PBE gives Ti3MoSi3Ge (Pm) a shortest distance from Mo to its first shell of neighbours of 2.572 Å and a longest distance from Mo to its first shell of neighbours of 2.787 Å. r2SCAN gives NbMo5N6 (C2/m) a shortest distance from Mo to its first shell of neighbours of 2.154 Å and a longest distance from Mo to its first shell of neighbours of 2.226 Å. PBE gives ordered W0.5Mo0.5GeSi (Cm, #8) a shortest distance from Mo to its first shell of neighbours of 2.596 Å and a longest distance from Mo to its first shell of neighbours of 2.758 Å. PBE predicts that WMo5N6 (C2/m, #12) has a shortest distance from Mo to its first shell of neighbours of 2.174 Å and a longest distance from Mo to its first shell of neighbours of 2.200 Å. PBE+D3(BJ) predicts that ordered TaMoS2.5Se1.5 (Pm, #6) has a shortest distance from Mo to its first shell of neighbours of 2.416 Å and a longest distance from Mo to its first shell of neighbours of 2.553 Å. rVV10 gives MoWTe4 (C2/m) a shortest distance from Mo to its first shell of neighbours of 2.765 Å and a longest distance from Mo to its first shell of neighbours of 2.770 Å. r2SCAN gives AlGaHfMoO8 (Cm) a shortest distance from Mo to its first shell of neighbours of 1.766 Å and a longest distance from Mo to its first shell of neighbours of 2.167 Å. PBE+D3(BJ) predicts that ordered W0.5Mo0.5S1.25Se0.75 (Pm, #6) has a shortest distance from Mo to its first shell of neighbours of 2.400 Å and a longest distance from Mo to its first shell of neighbours of 2.530 Å. PBE predicts that Ti2Mo3Ni (Cm, #8) has a shortest distance from Mo to its first shell of neighbours of 2.597 Å and a longest distance from Mo to its first shell of neighbours of 3.051 Å. PBE+D3(BJ) predicts that ordered W0.5Mo0.5Se2 (P21/m, #11) has a shortest distance from Mo to its first shell of neighbours of 2.507 Å and a longest distance from Mo to its first shell of neighbours of 2.798 Å. PBEsol gives Ti5MoIr6 (Pm, #6) a shortest distance from Mo to its first shell of neighbours of 2.603 Å and a longest distance from Mo to its first shell of neighbours of 3.008 Å. PBE+D3(BJ) predicts that ordered W0.5Mo0.5SeTe (Pm, #6) has a shortest distance from Mo to its first shell of neighbours of 2.516 Å and a longest distance from Mo to its first shell of neighbours of 2.840 Å. r2SCAN+D3(BJ) gives ordered W0.5Mo0.5Se0.75Te1.25 (Pm, #6) a shortest distance from Mo to its first shell of neighbours of 2.526 Å and a longest distance from Mo to its first shell of neighbours of 2.859 Å. r2SCAN predicts that TaW3Mo2 (Cm) has a shortest distance from Mo to its first shell of neighbours of 2.738 Å and a longest distance from Mo to its first shell of neighbours of 2.773 Å. PBE gives TiMoNb3Ru5 (Pm, #6) a shortest distance from Mo to its first shell of neighbours of 2.565 Å and a longest distance from Mo to its first shell of neighbours of 2.658 Å. r2SCAN predicts that MoIrGe2 (P21) has a shortest distance from Mo to its first shell of neighbours of 2.498 Å and a longest distance from Mo to its first shell of neighbours of 3.099 Å. PBE+D3(BJ) gives ordered W0.75Mo0.25S0.5Se1.5 (Pm, #6) a shortest distance from Mo to its first shell of neighbours of 2.409 Å and a longest distance from Mo to its first shell of neighbours of 2.530 Å. PBE gives ordered W0.25Mo0.75N (C2/m, #12) a shortest distance from Mo to its first shell of neighbours of 2.183 Å and a longest distance from Mo to its first shell of neighbours of 2.191 Å. PBE+D3(BJ) predicts that MoSeTe (P21/m, #11) has a shortest distance from Mo to its first shell of neighbours of 2.497 Å and a longest distance from Mo to its first shell of neighbours of 2.822 Å. rVV10 predicts that ordered W0.25Mo0.75O3 (Pm, #6) has a shortest distance from Mo to its first shell of neighbours of 1.688 Å and a longest distance from Mo to its first shell of neighbours of 2.165 Å. PBE+D3(BJ) predicts that MoReS2Se2 (Cm, #8) has a shortest distance from Mo to its first shell of neighbours of 2.395 Å and a longest distance from Mo to its first shell of neighbours of 2.576 Å. PBE predicts that TaW3Mo3 (Cm) has a shortest distance from Mo to its first shell of neighbours of 2.720 Å and a longest distance from Mo to its first shell of neighbours of 3.242 Å. rev-vdW-DF2 predicts that SnMoO5 (P21/m, #11) has a shortest distance from Mo to its first shell of neighbours of 1.690 Å and a longest distance from Mo to its first shell of neighbours of 2.025 Å. PBE+D3(BJ) gives Mo3VS7Se (Cm, #8) a shortest distance from Mo to its first shell of neighbours of 2.386 Å and a longest distance from Mo to its first shell of neighbours of 2.515 Å. PBEsol predicts that TaW2Mo (P2/m, #10) has a shortest distance from Mo to its first shell of neighbours of 2.736 Å and a longest distance from Mo to its first shell of neighbours of 2.757 Å. PBE gives a sheet of MoO2Br2 (-0.5% biaxial strain in its plane) (remark: doubtful) a shortest distance from Mo to its first shell of neighbours of 1.735 Å and a longest distance from Mo to its first shell of neighbours of 1.756 Å. PBEsol predicts that TiMo3Ge8 (Pm) has a shortest distance from Mo to its first shell of neighbours of 2.550 Å and a longest distance from Mo to its first shell of neighbours of 2.878 Å.